Simulation summary

1. MgMnSe2 in No. 123, at 10 GPa: LDA (remark: not the ground state) density of electronic states g(E) within roughly 0.4 eV on either side of the Fermi level 0.491 states/eV per atom, DOS spin polarization near EF -39.80 %, maximum atom-resolved spin moment 3.522 Bohr magnetons, MAE (positive for easy axis) -0.001 meV per atom, magneto-crystalline anisotropy energy (MAE) per volume (positive values favour an easy axis) -0.013 MJ/m³, M_orb for the most magnetic atomic species 0.036 Bohr magnetons
2. Y4Sb3Bi in No. 65: r²SCAN density of electronic states g(E) within roughly 0.4 eV on either side of the Fermi level 0.111 states/eV per atom, energy relative to the I4/mmm ordering -0.734 meV per atom
3. Pd5Al2 in No. 15: r²SCAN density of electronic states g(E) within roughly 0.4 eV on either side of the Fermi level 0.375 states/eV per atom
4. Ti12HfIn3 in No. 44, at 3 GPa: PBEsol density of electronic states g(E) within roughly 0.4 eV on either side of the Fermi level 1.183 states/eV per atom
5. Sc2Ni9Ga in No. 123, -2.4% biaxial strain in the (001) plane: LDA density of electronic states g(E) within roughly 0.4 eV on either side of the Fermi level 0.999 states/eV per atom, DOS spin polarization near EF -5.13 %, maximum atom-resolved spin moment 0.099 Bohr magnetons
6. CsUZrTe5 in Pmma, +2.25% shear strain between [001] and [010]: r²SCAN density of electronic states g(E) within roughly 0.4 eV on either side of the Fermi level 0.526 states/eV per atom, DOS spin polarization near EF 49.65 %, maximum atom-resolved spin moment 2.281 Bohr magnetons, ΔE vs. the undeformed cell 0.372 meV per atom, shearing stress (τ) 0.152 GPa
7. Ba5Ga5Sn in No. 187, +2.4% biaxial strain in the (0001) plane: PBEsol density of electronic states g(E) within roughly 0.4 eV on either side of the Fermi level 0.435 states/eV per atom, ΔE vs. the undeformed cell 7.191 meV per atom, mean biaxial stress (tension positive) 1.363 GPa
8. Nb2Re2S5Te3 in No. 156: N12-SX density of electronic states g(E) within roughly 0.4 eV on either side of the Fermi level 0.528 states/eV per atom
9. SrCaPd8Sn4 in I422, on the lattice of SrCaNi8Sn4: PBEsol density of electronic states g(E) within roughly 0.4 eV on either side of the Fermi level 0.361 states/eV per atom
10. Sb4SeS in No. 164: LDA density of electronic states g(E) within roughly 0.4 eV on either side of the Fermi level 0.499 states/eV per atom
11. Co9AgCu2 in No. 2: r²SCAN density of electronic states g(E) within roughly 0.4 eV on either side of the Fermi level 0.822 states/eV per atom, DOS spin polarization near EF -69.06 %, maximum atom-resolved spin moment 1.937 Bohr magnetons
12. ZrTi3N2 in No. 74: r²SCAN density of electronic states g(E) within roughly 0.4 eV on either side of the Fermi level 0.486 states/eV per atom